{"formula": "H-terminated GaN(0001)", "case": "reaction GaCl(g) → GaCl* (adsorption of a growth species), θ_H = 0.75 ML, cell area 1.05 nm²", "xc": "ωB97M-V//r²SCAN+rVV10", "remark": "not checked against measurements", "adsorption energy (negative if bound) [eV]": -1.72}
{"formula": "AlMe3 adsorbed on amorphous SiO2 with 2.1 OSiMe3 and 2.1 OH per nm²", "case": "coverage 0.69 × 10¹⁴ cm⁻², molecular state", "xc": "RPBE-D3//r²SCAN+rVV10", "remark": "not checked against measurements; distant slab atoms move, so it may depend on the cell's size; one small patch, and a learned potential made the glass; the surface is metastable, as it has a lower form", "adsorption energy (against half a free Al2Me6 molecule) [eV]": -0.47}
{"formula": "one HF molecule on free-standing monolayer h-BN with a divacancy", "xc": "r²SCAN+rVV10", "remark": "r2SCAN+rVV10 missed its lab check on the few such cases measured; the molecule can also react with the sheet", "adsorption energy (in its physisorption well, negative if bound) [eV]": -0.370}